Crystal; Symmetry; Functional; Result
Al2In3NP4; R3m, No. 160; GGA-PBEsol; "density 4.182 g/cm³; avg. NN distance r_NN 2.344 Å; lattice parameter a 3.911 Å; lattice parameter c 48.22 Å; average P-site bond length (4 nearest neighbors) 2.434 Å"
HfSi2GeO8; Cm, No. 8; GGA-PBE; "density 5.647 g/cm³; avg. NN distance r_NN 1.819 Å; lattice parameter a 10.07 Å; b lattice parameter 3.697 Å; lattice parameter c 7.380 Å; conventional unit cell angle β 111.2 deg"